DFT-r2SCAN gives SrRuCuSi2 (space group I-4m2) a resistivity times mean free path, ρλ (along c) of 22.23 10⁻¹⁶ Ω m². DFT-r2SCAN gives Ti2VMo2 (space group R-3m) a resistivity times mean free path, ρλ (along c) of 7.566 10⁻¹⁶ Ω m². DFT-r2SCAN gives tetragonal GeSiW (space group P4/mmm) a resistivity times mean free path, ρλ (along c) of 40.92 10⁻¹⁶ Ω m². DFT-r2SCAN predicts that tetragonal CdSi2SrZn (space group I-4m2) has a resistivity times mean free path, ρλ (along c) of 41.51 10⁻¹⁶ Ω m².